DFT results

r2SCAN+D3(BJ) gives Hf2 S5 Se1 Sn1 (#156) a lattice constant a of 3.653 Å, a lattice constant c of 17.83 Å, a density of 5.760 g/cm³ and a mean distance to the nearest neighbour of 2.560 Å.

r2SCAN meta-GGA predicts that C6 Ti5 (#65) (keeping the Ti5B6 lattice) has a density of states within about 0.4 eV of the Fermi level of 0.370 states/eV per atom.